DFT results

- rhombohedral SrSnAs2O6 (#148): r2SCAN E_f -1.9 eV atom⁻¹
- orthorhombic KSnCl3 (#36): r2SCAN E_f -1.6 eV atom⁻¹
- tetragonal Tl2HgSnTe4 (#121): r2SCAN+rVV10 E_f -0.3 eV atom⁻¹
- orthorhombic MgZn2S3 (#36): r2SCAN+rVV10 E_f -1.2 eV atom⁻¹